Computed values

We ran DFT-r2SCAN on InGa2Al3N6 (space group Cm) and found that its electron effective mass is 0.23 electron masses.